Calculated properties

Task: estimate the optB88-vdW result for Mo₂Te₆W (P6̄m2).
Answer: magnetic moment per atom 0.0 μ_B/atom